DFT results

hybrid DFT (HSE06) gives RhCo$_2$Ni$_2$Al$_5$ (P4/mmm, tetragonal) a net magnetic moment μ of 0.20 μB/atom.
PET-OMat-S (machine-learned potential) gives NbRuN (P4/nmm, tetragonal) an elastic tensor component C$_{44}$ of 131.7 GPa, a Voigt-Reuss-Hill Poisson ratio ν$_{VRH}$ of 0.269, a longitudinal acoustic velocity (polycrystalline average) of 7.095 km s⁻¹, a transverse acoustic velocity v$_T$ in polycrystalline form of 3.986 km s⁻¹ and a θ$_D$ from elastic constants of 572.5 K.